First-principles data

Within r²SCAN+rVV10, trigonal FeMoTe2 (P3m1) is found to have a nearest neighbours (Fe–Mo) of 2.41 Å and a nearest neighbours (Fe–Te) of 2.50 Å. orthorhombic VW2 (Fmmm) was studied in r2SCAN, where its nearest neighbours (V–W) equals 2.64 Å. tetragonal FeCo2Ir (P4/mmm) was studied in r2SCAN, where its nearest neighbours (Co–Ir) equals 2.52 Å and its nearest neighbours (Fe–Co) equals 2.52 Å. Within r2SCAN, hexagonal Zr6CrSi2 (P-62m) is found to have a nearest neighbours (Zr–Cr) of 2.67 Å and a nearest neighbours (Zr–Si) of 2.82 Å.